First-principles data

Compound	System	Method	Shortest interfacial H-Hf bond, adsorbate H to substrate Hf [Å]	Maximum change in Pt–C bond length upon adsorption [Å]
Pt(MeCp)Me3 adsorbed on hydroxylated monoclinic HfO2(001), with 7.6 bridging OH per nm²	0.95 intact molecules per nm²	r2SCAN+rVV10	2.73	-0.025